LDA gives In6TeSeF14 (space group Cm) (remark: doubtful: it includes the strain energy of another functional's geometry) a mixing energy relative to In3SeF7 and In3TeF7 in the P3m1 structure of 1.160 meV/atom.